| Compound | Symmetry | System | Theory | Remark | εzz (z normal to the (001) plane) [%] |
|---|---|---|---|---|---|
| V-Ta compound V8Ta | I4/mmm | (001) biaxial strain, ε = +0.75% | r2SCAN | - | -0.774 |
| thallium manganese tin telluride (Tl2MnSnTe4) | I-42m | (001) biaxial strain, ε = -2% | r2SCAN | - | 1.088 |
| Ti-Ru-Co-Ni compound Ti4RuCo4Ni | P4/mmm | (001) biaxial strain, ε = +1.5% | r2SCAN | - | -0.886 |
| InAg2SbSe4 | I-4m2 | (001) biaxial strain, ε = -1% | r2SCAN | - | 0.934 |
| Y-Au-Ga-Al compound YAu2GaAl | P4/nmm | (001) biaxial strain, ε = +1.6% | r2SCAN | - | -2.012 |
| Nb-Cr-Mn compound Nb5CrMn4 | P4/mmm | (001) biaxial strain, ε = -4.5% | PBEsol | - | 3.463 |
| Nb-Mo-Pt compound NbMoPt6 | P4/mmm | (001) biaxial strain, ε = -0.5% | PBEsol | - | 0.569 |
| In8As7Sb | P-4m2 | (001) biaxial strain, ε = +1.2% | r2SCAN | - | -1.424 |
| Cu2ZnO4 | I41/a | -2.4% biaxial strain in the (001) plane | r2SCAN | - | 1.692 |
| tetragonal beta-bismuth oxide | - | (001) biaxial strain, ε = -1% | r2SCAN | - | 0.385 |
| Ti-Ru-Ir compound Ti3Ru2Ir | I4/mmm | (001) biaxial strain, ε = +1.2% | r2SCAN | - | -0.999 |
| lithium strontium gold oxide (LiSr2AuO4) | P4/mmm | (001) biaxial strain, ε = -2% | HSE06 | - | 0.795 |
| Y-Au-Zn compound Y4Au3Zn | P4/mmm | (001) biaxial strain, ε = -2% | r2SCAN | - | 2.164 |
| calcium copper phosphide (Ca2Cu6P5) | I4/mmm | (001) biaxial strain, ε = -1.6% | r2SCAN | - | 1.441 |
| Mn-Fe-Pt-Co compound Mn3Fe3PtCo | P4mm | (001) biaxial strain, ε = +0.75% | PBEsol | doubtful | -0.627 |
| calcium titanium lead oxide (CaTiPb2O6) | P4mm | (001) biaxial strain, ε = -0.75% | r2SCAN | - | 1.815 |
| Zr-Ti-Zn-Ga compound ZrTiZnGa | I-4m2 | (001) biaxial strain, ε = -1.2% | r2SCAN | - | 1.460 |
| Sr-Pt-Au-Ga compound Sr2Pt3AuGa4 | P-4m2 | (001) biaxial strain, ε = +1% | r2SCAN | - | -1.518 |
| Eu-Ni-Sn compound EuNiSn3 | I4mm | (001) biaxial strain, ε = -1.6% | PBEsol | - | 1.501 |
| Fe-Pt-Zn compound FePt4Zn | P4/mmm | (001) biaxial strain, ε = -3% | PBEsol | - | 3.607 |
| La-Ni-Rh-Sn compound LaNiRhSn2 | P4/nmm | (001) biaxial strain, ε = -3% | r2SCAN | - | 3.379 |
| In4SbSe3 | I4/mmm | (001) biaxial strain, ε = -1% | r2SCAN | - | 0.869 |
| yttrium cobalt phosphide (Y2Co5P2) | P4/mmm | (001) biaxial strain, ε = +3% | PBEsol | - | -2.669 |
| Ba-Pd-Ga compound BaPdGa6 | P4/mmm | (001) biaxial strain, ε = +1% | r2SCAN | - | -0.757 |
| Zr-Rh-Al compound ZrRh6Al | P4/mmm | (001) biaxial strain, ε = -2% | r2SCAN | - | 2.432 |
| strontium palladium arsenide (Sr2Pd4As3) | I-4m2 | (001) biaxial strain, ε = +1% | r2SCAN | - | -0.883 |
| Ta2Ni3 | P4/nmm | -0.5% biaxial strain in the (001) plane | r2SCAN | - | 0.445 |
| scheelite-type barium molybdate | I4_1/a | (001) biaxial strain, ε = -3% | HSE06 | - | 3.129 |
| Pd5PbAs | P4/mmm | -2.4% biaxial strain in the (001) plane | r2SCAN | - | 2.981 |
| Y-Sc-Pd compound YSc2Pd3 | P4/mmm | (001) biaxial strain, ε = +0.8% | r2SCAN | - | -0.627 |
| MoWSi4 | P4/nmm | -1% biaxial strain in the (001) plane | r2SCAN | - | 0.348 |
| Sc2Ti2Ni7Pd5 | I-42m | +1.5% biaxial strain in the (001) plane | r2SCAN | - | -1.687 |